First-principles data

We ran r2SCAN+rVV10 on the reaction SiH3CH3(g) → SiH3* + CH3* (dissociative adsorption) at two neighbouring top atoms (bare Si and bare Si) on otherwise H-covered Si(111) (1.15 nm² cell) and found that its TS distance between the two Si atoms that become bonded is 3.18 Å, its R(C-Si) in the transition-state geometry, new bond is 2.05 Å, its transition-state interatomic distance of the Si–C bond broken in the reaction is 2.15 Å and its lower bound on the imaginary vibrational wavenumber of the transition state is 370 cm⁻¹.